Simulation summary

formula  symmetry  case  theory  remark  result
kesterite Cu<sub>2</sub>ZnGeSe<sub>4</sub>  -  -  HSE06+SOC  -  undoped Seebeck coefficient (a, 600 K) -550 μV/K; undoped Seebeck coefficient (a, 900 K) -335 μV/K; undoped Seebeck coefficient (c, 600 K) -503 μV/K; undoped Seebeck coefficient (c, 900 K) -250 μV/K
YbPO<sub>4</sub>  I4<sub>1</sub>/amd, No. 141  T = 600 K  r2SCAN meta-GGA  -  cubic forces at classical thermal displacements percent of harmonic 18; four phonon percent of heat carrying phonons scattering 12; tunnelling percent of conductivity 6
SiTeS  P2<sub>1</sub>/c, No. 14  T = 300 K  r2SCAN+rVV10  -  median free path (heat carriers) 23 nm; median speed (heat carriers) 1.7 km/s; median lifetime (heat carriers) 13 ps
Ag2MnGeSe4  Pmn21  -  r2SCAN+rVV10 and PBEsol+U  signs depend on the cell's orientation  piezoelectric stress coefficient (e15) 0.06 C/m²; piezoelectric stress coefficient (e24) 0.15 C/m²; piezoelectric stress coefficient (e31) 0.13 C/m²; piezoelectric stress coefficient (e32) 0.11 C/m²; piezoelectric stress coefficient (e33) -0.28 C/m²